NbAl (Cmme) by LAK → N(E) within ~0.2 eV of E_F 0.474 states/eV per atom, mean Fermi speed 5.064 10⁵ m/s
NbSnSe4, nanosheet, at the lattice parameters of NbSnS4 by DFT (PBEsol) → N(E) within ~0.2 eV of E_F 0.410 states/eV per atom
omega-Nb (P6/mmm) by DFT (PBE) (remark: doubtful: the average over energy may be far from the value at the Fermi level itself, and can even change the other way) → N(E) within ~0.2 eV of E_F 0.993 states/eV per atom
SnMoS4, nanosheet by DFT (PBE) → N(E) within ~0.2 eV of E_F 0.377 states/eV per atom
PtNiCu6 (P4/mmm) by DFT (PBE) → N(E) within ~0.2 eV of E_F 0.509 states/eV per atom
ZrPtAs2Cl2 (P2/m), P = 4.5 GPa by r²SCAN+D3(BJ) → N(E) within ~0.2 eV of E_F 0.342 states/eV per atom
GdCuAs2 (P4/nmm) by r²SCAN+D4 → N(E) within ~0.2 eV of E_F 0.221 states/eV per atom, maximum atom-resolved spin moment 7.023 Bohr magnetons
Pd3Au (Pm-3m), at the lattice parameters of Cu3Au by revPBE (remark: doubtful) → N(E) within ~0.2 eV of E_F 1.062 states/eV per atom
δ-WN by PBE+SOC → N(E) within ~0.2 eV of E_F 0.528 states/eV per atom, mean Fermi speed 6.581 10⁵ m/s
WTiGe2 (Pmm2) by DFT (PBEsol) → N(E) within ~0.2 eV of E_F 0.413 states/eV per atom, mean Fermi speed 5.766 10⁵ m/s
Ba2TiRuO6 (P4/mmm) by r2SCAN meta-GGA → N(E) within ~0.2 eV of E_F 0.138 states/eV per atom, spin polarisation in the vicinity of the Fermi level -75.23 %, maximum atom-resolved spin moment 1.392 Bohr magnetons
AgCu2Sn (Fm-3m), (111) in-plane biaxial strain of +1.5% by LDA (VWN) → N(E) within ~0.2 eV of E_F 0.234 states/eV per atom, mean Fermi speed 11.11 10⁵ m/s